Computed values

double perovskite Ba2InO6Sb | GW (G0W0@r2SCAN) | calculated minimum vertical gap between the valence and conduction bands: 3.09 eV | Z factor at the valence band edge: 0.77 | QP renormalization factor Z_CBM: 0.84 | calculated fundamental gap including spin–orbit effects: 3.09 eV | calculated direct band gap with SOC: 3.09 eV
CaCl5Cs2Tl [P4/mmm] | r²SCAN | E_g (r2SCAN, no SOC): 3.97 eV
Au2InPd [F-43m] | r²SCAN | unscreened intraband plasma energy: 8.43 eV | quasi-static Q_LSPR (−ε_1/ε_2) at 633 nm: 2.7 | solar absorptance α_s (opaque): 23 % | T_vis of a 10 nm film: 55 % | average interband dielectric loss factor ε″ over the 800–2500 nm band: 4.5
ordered AuBSe1.5S0.5 [C2] | r2SCAN shifted to the HSE06 gap | calculated energy difference ΔE (absorption onset minus band gap): 0.50 eV | direct absorption onset at α = 10 μm⁻¹: 2.86 eV | direct optical absorption coefficient α at λ = 589 nm: 0.64 per μm | η_max of an ideal 0.5 μm thick solar cell (direct transitions only): 17.0 %
AgGaIn2 [P4/mmm] | r²SCAN | electric field gradient (EFG) V_zz at silver nuclei: -0.24 ×10²¹ V/m² | quadrupole asymmetry parameter for silver: 0.00 | electric field gradient (EFG) V_zz at indium nuclei: 0.53 ×10²¹ V/m² | quadrupole asymmetry parameter for indium: 0.00 | abs(C_Q) for In: 9.92 MHz | highest-frequency In NQR line: 1.65 MHz
cubic O3Tb2 | r²SCAN | VB1–VB2 splitting: 0.00 eV
Ag3La2ScSn4 [P-4m2] | r²SCAN | real part of the dielectric function at 633 nm: 3.4 | imaginary relative permittivity (2nk) at 633 nm: 23
Rh3Pt2B2 [C2/m] | r²SCAN | electric field gradient (EFG) V_zz at boron nuclei: 0.54 ×10²¹ V/m² | quadrupole asymmetry parameter for boron: 0.53 | abs(C_Q) for B: 0.529 MHz | highest-frequency B NQR line: 0.277 MHz